r²SCAN-L run on Ta2PtAg3 (R-3m) finished: N(E) within ~0.2 eV of EF = 1.291 states/eV per atom